Relaxed structures from a DFT study of Si on Ga's site at the Sb core of the 90° Shockley partial in GaSb (F-43m)

They can include metastable forms and reference structures, such as a clean host or a free molecule. Learned potentials proposed many of the starting structures, and made any amorphous part.

The defect in the dipole's cell (Ga287Sb288Si, net moment 1 μB), relaxed in r2SCAN:
576
Lattice="21.2393 -21.3152 0.0118 23.7565 21.3152 -0.032 0 0 17.3492" pbc="T T T"
Sb 22.12 -18.208 0.011
Ga 24.594 -17.31 0.011
Sb 24.487 -14.653 0.009
Sb 16.973 -14.639 0.007
Ga 19.483 -13.751 0.011
Ga 26.952 -13.721 0.005
Sb 11.879 -11.105 0.018
Sb 19.444 -11.089 0.009
Sb 26.915 -11.079 0.005
Ga 21.953 -10.206 0.007
Sb 29.419 -7.568 0.011
Sb 21.99 -7.548 0.007
Ga 24.497 -6.654 0.004
Ga 31.892 -6.677 0.023
Ga 9.304 -6.624 0.016
Ga 16.982 -6.647 0.002
Sb 9.212 -3.959 0.018
Sb 17.1 -3.986 -0.001
Sb 24.597 -3.998 0.012
Sb 31.956 -4.041 0.023
Ga 4.151 -3.104 0.015
Ga 19.65 -3.109 0.006
Ga 27.096 -3.087 0.011
Sb 20 -0.462 0.007
Ga 1.237 0.449 0.033
Ga 22.511 0.456 -0.005
Sb 22.849 3.103 0.005
Sb 38.348 3.059 -0.003
Sb 15.514 3.234 0.004
Ga 33.05 3.877 0.049
Ga 25.376 4.006 0.005
Ga 40.843 4.016 -0.016
Ga 17.993 4.051 0.005
Sb 33.092 6.58 0.012
Sb 18.066 6.684 0.007
Sb 25.498 6.664 0.003
Ga 28.021 7.545 0.005
Ga 35.62 7.512 -0.012
Ga 20.55 7.563 0
Sb 20.575 10.21 0.001
Sb 28.062 10.208 -0.001
Ga 15.61 11.045 0.019
Ga 23.062 11.107 -0.008
Ga 30.581 11.092 0.008
Sb 23.023 13.762 -0.013
Sb 30.555 13.763 -0.007
Ga 25.516 14.655 -0.014
Sb 25.412 17.312 -0.023
Ga 20.41 18.183 -0.022
Sb 3.777 -0.448 0.098
Ga 8.598 0.427 0.079
Sb 15.567 13.679 0.05
Ga 34.455 -3.257 0.166
Ga 14.943 0.674 0.345
Sb 34.945 -0.676 0.619
Ga 12.655 0.661 1.342
Sb 37.586 -0.644 1.906
Sb 13.227 -3.863 2.005
Sb 11.875 3.153 2.026
Sb 30.624 -11.101 2.15
Ga 13.174 -6.552 2.095
Ga 15.854 -3.046 2.147
Sb 31.05 -0.478 2.113
Ga 26.208 0.466 2.142
Ga 42.528 0.473 2.135
Ga 7.029 4.051 2.122
Ga 14.282 4.153 2.133
Ga 9.413 7.586 2.099
Sb 21.658 17.286 2.143
Ga 24.126 18.193 2.143
Sb 18.388 -18.193 2.172
Ga 20.877 -17.294 2.179
Sb 20.752 -14.641 2.176
Sb 28.187 -14.625 2.155
Ga 15.654 -13.799 2.176
Ga 23.244 -13.756 2.174
Sb 15.65 -11.11 2.17
Sb 23.199 -11.101 2.173
Ga 33.121 -10.284 2.161
Ga 10.622 -10.168 2.19
Ga 18.174 -10.21 2.18
Ga 25.687 -10.201 2.177
Sb 33.113 -7.66 2.155
Sb 25.712 -7.551 2.176
Sb 10.635 -7.469 2.179
Sb 18.213 -7.537 2.188
Ga 20.741 -6.66 2.18
Ga 28.201 -6.661 2.175
Sb 5.457 -3.97 2.193
Sb 20.856 -3.998 2.192
Sb 28.297 -4.009 2.17
Ga 38.003 -3.25 2.152
Ga 23.378 -3.095 2.18
Ga 30.788 -3.133 2.194
Ga 7.964 -3.023 2.231
Sb 16.405 -0.429 2.249
Sb 23.676 -0.444 2.184
Ga 18.897 0.444 2.21
Sb 4.594 3.098 2.169
Sb 19.145 3.099 2.178
Sb 26.622 3.106 2.169
Ga 36.928 3.853 2.157
Ga 21.641 3.999 2.177
Ga 29.197 3.968 2.168
Sb 29.289 6.642 2.169
Sb 36.881 6.563 2.15
Sb 21.761 6.655 2.171
Sb 14.345 6.766 2.165
Ga 31.839 7.494 2.195
Ga 16.844 7.558 2.174
Ga 24.26 7.56 2.171
Sb 16.853 10.19 2.184
Sb 24.303 10.219 2.166
Sb 31.868 10.192 2.173
Ga 19.329 11.088 2.168
Ga 26.809 11.113 2.165
Sb 19.282 13.733 2.159
Sb 26.786 13.776 2.16
Ga 21.759 14.635 2.153
Ga 29.295 14.68 2.165
Sb 23.785 20.852 2.156
Ga 35.586 -6.807 2.264
Sb 35.564 -4.181 2.346
Ga 5.085 0.455 2.251
Sb 34.278 2.998 2.272
Sb 7.676 -0.359 2.417
Ga 33.513 0.435 2.547
Sb 12.666 -0.381 3.873
Ga 12.078 -2.977 4.228
Sb 41.242 -0.464 4.235
Ga 38.669 0.449 4.176
Ga 10.669 4.105 4.224
Sb 22.127 -18.205 4.347
Sb 16.97 -14.653 4.339
Sb 24.479 -14.657 4.344
Ga 19.481 -13.762 4.342
Ga 26.956 -13.769 4.338
Sb 19.446 -11.101 4.342
Sb 26.903 -11.124 4.338
Ga 29.382 -10.252 4.322
Ga 14.393 -10.162 4.329
Ga 21.954 -10.216 4.342
Sb 21.988 -7.557 4.343
Sb 29.379 -7.621 4.333
Sb 14.413 -7.468 4.304
Ga 31.875 -6.84 4.331
Ga 24.487 -6.653 4.341
Sb 31.879 -4.227 4.326
Sb 39.218 -4.065 4.343
Sb 24.604 -3.999 4.341
Ga 4.118 -3.119 4.349
Ga 27.106 -3.099 4.335
Sb 27.371 -0.447 4.324
Ga 29.866 0.443 4.263
Ga 1.252 0.458 4.328
Sb 15.429 3.108 4.281
Sb 22.86 3.104 4.345
Sb 38.319 3.092 4.308
Sb 8.203 3.226 4.325
Ga 17.918 3.98 4.339
Ga 25.387 4.01 4.336
Ga 40.841 4.002 4.301
Sb 18.032 6.634 4.341
Sb 10.654 6.734 4.252
Sb 25.511 6.673 4.336
Ga 20.52 7.531 4.337
Ga 35.627 7.502 4.331
Ga 13.124 7.602 4.337
Ga 28.037 7.561 4.333
Sb 13.117 10.225 4.341
Sb 20.557 10.184 4.332
Sb 28.087 10.234 4.33
Ga 23.044 11.091 4.334
Ga 30.612 11.14 4.332
Sb 23.004 13.747 4.326
Sb 30.621 13.829 4.325
Ga 18.051 14.603 4.338
Ga 25.497 14.639 4.324
Sb 25.389 17.295 4.314
Ga 20.414 18.201 4.303
Ga 24.602 -17.307 4.35
Sb 11.882 -11.111 4.352
Ga 16.96 -6.61 4.356
Ga 9.389 -6.502 4.356
Sb 17.041 -3.937 4.369
Sb 9.413 -3.791 4.359
Ga 19.614 -3.088 4.359
Sb 3.759 -0.46 4.352
Sb 19.965 -0.441 4.441
Ga 15.147 0.433 4.397
Ga 22.505 0.456 4.388
Sb 30.428 3.061 4.363
Sb 33.089 6.587 4.396
Ga 15.619 11.031 4.36
Sb 15.602 13.656 4.391
Ga 34.291 -3.287 4.509
Ga 33.053 3.89 4.45
Ga 8.789 0.659 4.691
Sb 33.797 -0.695 5.005
Ga 11.07 0.649 5.696
Sb 31.17 -0.662 6.276
Sb 37.685 -0.495 6.41
Ga 42.493 0.455 6.417
Sb 11.817 3.139 6.372
Ga 9.424 7.571 6.441
Sb 18.361 -18.205 6.507
Ga 20.858 -17.309 6.514
Sb 20.739 -14.652 6.516
Sb 28.186 -14.615 6.522
Ga 23.235 -13.769 6.515
Ga 15.704 -13.745 6.507
Sb 15.676 -11.074 6.494
Sb 23.189 -11.112 6.514
Sb 30.629 -11.106 6.485
Ga 10.623 -10.172 6.52
Ga 18.197 -10.197 6.51
Ga 25.677 -10.218 6.503
Ga 33.112 -10.248 6.52
Sb 25.697 -7.568 6.51
Sb 33.109 -7.623 6.536
Sb 10.634 -7.475 6.522
Sb 18.235 -7.534 6.508
Ga 20.76 -6.656 6.515
Ga 28.185 -6.699 6.496
Ga 13.17 -6.556 6.494
Sb 28.254 -4.058 6.509
Sb 5.431 -4.006 6.508
Sb 20.878 -3.999 6.511
Sb 13.214 -3.865 6.484
Ga 30.743 -3.258 6.471
Ga 37.967 -3.158 6.489
Ga 7.924 -3.052 6.507
Ga 23.404 -3.097 6.513
Sb 23.746 -0.449 6.531
Ga 26.255 0.478 6.516
Sb 4.593 3.112 6.51
Sb 19.119 3.09 6.513
Sb 26.614 3.121 6.514
Ga 14.298 4.011 6.468
Ga 21.63 3.988 6.508
Ga 29.169 3.996 6.508
Ga 37.04 3.983 6.516
Ga 7.039 4.064 6.522
Sb 21.753 6.648 6.506
Sb 14.323 6.664 6.491
Sb 29.28 6.663 6.51
Sb 36.951 6.653 6.497
Ga 16.814 7.519 6.509
Ga 24.257 7.547 6.503
Ga 31.817 7.541 6.534
Sb 16.842 10.159 6.524
Sb 24.299 10.206 6.5
Sb 31.859 10.222 6.511
Ga 19.323 11.061 6.501
Ga 26.805 11.095 6.499
Sb 19.288 13.707 6.497
Sb 26.774 13.756 6.49
Ga 21.757 14.643 6.493
Ga 29.281 14.65 6.488
Sb 21.661 17.3 6.477
Ga 24.132 18.206 6.482
Sb 23.803 20.868 6.463
Ga 35.596 -6.8 6.562
Sb 35.574 -4.174 6.611
Ga 15.806 -3.006 6.56
Sb 7.336 -0.436 6.613
Ga 4.858 0.45 6.557
Ga 18.66 0.45 6.598
Sb 34.52 3.057 6.613
Sb 16.059 -0.345 6.746
Ga 35.243 0.48 6.868
Sb 11.069 -0.414 8.204
Ga 29.405 -10.212 8.649
Sb 14.446 -7.517 8.64
Sb 39.215 -4.095 8.633
Ga 11.71 -3.007 8.554
Sb 27.554 -0.45 8.617
Sb 41.384 -0.467 8.622
Ga 30.15 0.431 8.586
Ga 38.893 0.423 8.563
Sb 30.475 3.08 8.648
Ga 10.684 4.084 8.56
Sb 10.645 6.712 8.608
Ga 20.412 18.185 8.646
Sb 22.119 -18.208 8.685
Ga 24.594 -17.31 8.685
Sb 24.487 -14.653 8.683
Sb 16.975 -14.639 8.682
Ga 19.484 -13.749 8.687
Ga 26.953 -13.721 8.677
Sb 11.882 -11.099 8.693
Sb 19.447 -11.086 8.686
Sb 26.916 -11.079 8.675
Ga 14.406 -10.195 8.667
Ga 21.957 -10.203 8.684
Sb 29.421 -7.566 8.664
Sb 21.997 -7.543 8.691
Ga 31.896 -6.68 8.688
Ga 9.303 -6.624 8.691
Ga 16.985 -6.645 8.678
Ga 24.508 -6.648 8.689
Sb 9.212 -3.959 8.693
Sb 17.104 -3.984 8.674
Sb 24.615 -3.989 8.688
Sb 31.971 -4.042 8.681
Ga 4.15 -3.104 8.69
Ga 19.654 -3.106 8.683
Ga 27.124 -3.087 8.676
Sb 20.009 -0.459 8.686
Ga 1.234 0.449 8.707
Ga 22.526 0.456 8.678
Sb 8.266 3.107 8.66
Sb 22.852 3.104 8.681
Sb 38.351 3.057 8.67
Sb 15.512 3.234 8.677
Ga 33.076 3.908 8.727
Ga 25.378 4.008 8.683
Ga 40.845 4.015 8.659
Ga 17.991 4.054 8.681
Sb 33.097 6.601 8.688
Sb 18.064 6.686 8.68
Sb 25.498 6.665 8.678
Ga 28.023 7.542 8.682
Ga 35.629 7.52 8.664
Ga 13.123 7.569 8.658
Ga 20.548 7.565 8.675
Sb 13.116 10.205 8.668
Sb 20.573 10.212 8.674
Sb 28.062 10.207 8.674
Ga 15.613 11.033 8.692
Ga 23.061 11.109 8.667
Ga 30.58 11.093 8.684
Sb 15.572 13.664 8.724
Sb 23.022 13.764 8.66
Sb 30.555 13.763 8.667
Ga 18.043 14.58 8.659
Ga 25.515 14.657 8.66
Sb 25.411 17.313 8.652
Ga 34.475 -3.261 8.818
Sb 3.775 -0.448 8.773
Ga 8.598 0.427 8.754
Ga 14.939 0.675 9.021
Sb 34.992 -0.683 9.271
Ga 12.652 0.66 10.018
Sb 37.599 -0.649 10.603
Sb 13.226 -3.862 10.679
Sb 11.873 3.153 10.7
Sb 18.388 -18.193 10.849
Sb 28.186 -14.623 10.829
Ga 23.248 -13.753 10.849
Sb 15.654 -11.107 10.845
Sb 23.206 -11.096 10.849
Sb 30.619 -11.106 10.814
Ga 25.696 -10.197 10.848
Ga 13.173 -6.551 10.769
Ga 28.229 -6.641 10.825
Ga 38.029 -3.254 10.821
Ga 15.854 -3.046 10.82
Sb 31.129 -0.493 10.85
Sb 23.738 -0.44 10.845
Ga 26.3 0.457 10.806
Ga 42.52 0.471 10.807
Sb 4.593 3.099 10.844
Sb 26.639 3.105 10.838
Ga 36.937 3.859 10.83
Ga 7.028 4.051 10.797
Ga 14.283 4.145 10.81
Sb 29.297 6.632 10.841
Sb 36.887 6.568 10.827
Sb 21.761 6.656 10.844
Sb 14.351 6.756 10.843
Ga 9.414 7.578 10.773
Ga 24.26 7.56 10.846
Sb 24.303 10.22 10.84
Sb 31.868 10.194 10.849
Ga 19.333 11.087 10.843
Ga 26.809 11.114 10.839
Sb 19.291 13.733 10.835
Sb 26.786 13.777 10.833
Ga 21.766 14.638 10.829
Ga 29.295 14.68 10.839
Sb 21.656 17.289 10.816
Ga 24.124 18.196 10.818
Sb 23.78 20.854 10.831
Ga 20.878 -17.292 10.854
Sb 20.755 -14.639 10.851
Ga 15.658 -13.795 10.851
Ga 33.11 -10.293 10.861
Ga 10.623 -10.167 10.866
Ga 18.177 -10.206 10.856
Sb 33.095 -7.641 10.874
Sb 10.635 -7.469 10.854
Sb 18.216 -7.533 10.864
Sb 25.738 -7.545 10.862
Ga 35.607 -6.824 10.942
Ga 20.745 -6.654 10.858
Sb 5.456 -3.97 10.868
Sb 20.868 -3.991 10.866
Sb 28.31 -3.994 10.852
Ga 30.811 -3.15 10.855
Ga 23.395 -3.087 10.854
Ga 7.963 -3.023 10.905
Sb 16.405 -0.43 10.92
Ga 18.896 0.445 10.882
Ga 5.085 0.455 10.925
Sb 34.294 3.014 10.941
Sb 19.145 3.101 10.851
Ga 21.641 4.001 10.851
Ga 29.214 3.955 10.852
Ga 31.842 7.498 10.875
Ga 16.847 7.556 10.851
Sb 16.858 10.188 10.858
Sb 35.6 -4.214 10.98
Sb 7.675 -0.36 11.091
Ga 33.614 0.436 11.201
Sb 12.665 -0.382 12.548
Ga 12.077 -2.978 12.902
Sb 41.245 -0.463 12.916
Ga 38.676 0.453 12.87
Ga 10.67 4.102 12.898
Sb 10.654 6.731 12.927
Sb 22.132 -18.198 13.022
Ga 24.608 -17.298 13.025
Sb 16.972 -14.652 13.014
Sb 24.49 -14.645 13.019
Ga 19.483 -13.76 13.017
Ga 26.969 -13.752 13.013
Sb 11.882 -11.112 13.027
Sb 19.45 -11.099 13.017
Sb 26.921 -11.097 13.014
Ga 29.418 -10.253 12.999
Ga 14.393 -10.162 13.003
Ga 21.958 -10.212 13.017
Sb 21.996 -7.553 13.018
Sb 29.423 -7.592 13.013
Sb 14.411 -7.467 12.978
Si 31.887 -6.782 13.018
Ga 16.957 -6.608 13.03
Ga 24.496 -6.646 13.018
Ga 9.388 -6.503 13.031
Sb 31.918 -4.198 13.035
Sb 39.222 -4.069 13.023
Sb 24.614 -3.993 13.017
Sb 17.043 -3.935 13.041
Sb 9.412 -3.792 13.034
Ga 4.116 -3.118 13.024
Ga 19.616 -3.085 13.028
Ga 27.115 -3.088 13.022
Sb 3.758 -0.459 13.026
Sb 27.426 -0.445 13.014
Ga 29.948 0.402 13.039
Ga 1.251 0.462 13.002
Ga 22.526 0.455 13.042
Sb 30.437 3.044 13.047
Sb 15.432 3.1 12.954
Sb 22.865 3.105 13.014
Sb 38.317 3.094 12.987
Sb 8.203 3.225 13
Ga 17.919 3.98 13.013
Ga 25.394 4.003 13.01
Ga 40.84 4.003 12.978
Sb 18.035 6.634 13.017
Sb 25.514 6.668 13.006
Ga 20.524 7.53 13.011
Ga 35.627 7.501 13.006
Ga 13.128 7.587 13.012
Ga 28.039 7.556 13.004
Sb 13.13 10.212 13.016
Sb 20.561 10.183 13.007
Sb 28.088 10.23 13.001
Ga 15.631 11.025 13.039
Ga 23.047 11.092 13.008
Ga 30.612 11.139 13.009
Sb 23.01 13.748 13.001
Sb 30.62 13.828 13
Ga 18.066 14.602 13.014
Ga 25.501 14.64 12.998
Sb 25.387 17.296 12.989
Ga 20.416 18.201 12.981
Ga 34.393 -3.31 13.144
Sb 19.979 -0.439 13.103
Ga 15.148 0.427 13.069
Ga 33.051 3.882 13.124
Sb 33.092 6.581 13.072
Sb 15.617 13.651 13.071
Ga 8.789 0.658 13.366
Sb 33.947 -0.742 13.555
Ga 11.07 0.648 14.371
Sb 11.817 3.138 15.047
Sb 31.293 -0.594 15.077
Sb 37.708 -0.499 15.107
Ga 42.498 0.456 15.096
Ga 14.302 4.001 15.141
Ga 9.426 7.562 15.117
Sb 23.806 20.87 15.139
Sb 18.362 -18.204 15.184
Ga 20.859 -17.307 15.189
Sb 20.743 -14.649 15.19
Sb 28.185 -14.614 15.198
Ga 15.699 -13.751 15.182
Ga 23.239 -13.764 15.19
Sb 15.672 -11.078 15.167
Sb 23.196 -11.106 15.188
Sb 30.626 -11.112 15.173
Ga 33.105 -10.26 15.173
Ga 10.622 -10.173 15.195
Ga 18.194 -10.199 15.183
Ga 25.685 -10.209 15.182
Sb 25.722 -7.559 15.177
Sb 33.094 -7.609 15.18
Sb 10.633 -7.476 15.196
Sb 18.23 -7.536 15.179
Ga 35.609 -6.78 15.225
Ga 20.754 -6.657 15.184
Ga 28.212 -6.663 15.203
Ga 13.168 -6.556 15.168
Sb 5.43 -4.006 15.182
Sb 20.874 -4 15.181
Sb 28.274 -4.027 15.195
Sb 13.214 -3.865 15.158
Ga 30.751 -3.169 15.189
Ga 37.983 -3.159 15.176
Ga 7.924 -3.052 15.181
Ga 23.398 -3.096 15.185
Ga 15.807 -3.006 15.233
Sb 23.736 -0.449 15.196
Ga 4.857 0.451 15.231
Ga 26.243 0.473 15.184
Sb 4.594 3.114 15.184
Sb 19.121 3.089 15.186
Sb 26.616 3.116 15.188
Ga 21.632 3.985 15.179
Ga 29.173 3.999 15.185
Ga 37.022 3.97 15.193
Ga 7.04 4.065 15.196
Sb 21.755 6.646 15.179
Sb 36.945 6.643 15.172
Sb 14.33 6.652 15.162
Sb 29.279 6.663 15.183
Ga 16.818 7.518 15.186
Ga 24.26 7.544 15.175
Ga 31.817 7.534 15.209
Sb 16.847 10.16 15.206
Sb 24.3 10.204 15.173
Sb 31.86 10.217 15.186
Ga 19.329 11.059 15.176
Ga 26.806 11.093 15.171
Sb 19.299 13.704 15.171
Sb 26.775 13.755 15.164
Ga 21.765 14.644 15.168
Ga 29.281 14.649 15.163
Sb 21.66 17.301 15.156
Ga 24.132 18.207 15.158
Sb 35.583 -4.162 15.307
Sb 7.336 -0.437 15.288
Ga 18.666 0.449 15.263
Sb 34.505 3.024 15.285
Sb 16.064 -0.346 15.417
Ga 35.251 0.444 15.517
Sb 11.07 -0.414 16.879
Ga 11.71 -3.007 17.228
Ga 30.006 0.42 17.215
Ga 38.912 0.435 17.241
Ga 10.684 4.083 17.235
Ga 14.402 -10.199 17.341
Ga 29.404 -10.212 17.339
Sb 14.444 -7.52 17.314
Sb 39.214 -4.097 17.323
Sb 27.446 -0.45 17.334
Sb 41.394 -0.467 17.304
Sb 8.267 3.107 17.334
Sb 30.443 3.064 17.33
Sb 10.646 6.712 17.286
Ga 13.124 7.567 17.316
Sb 13.118 10.203 17.324
Ga 18.043 14.579 17.323
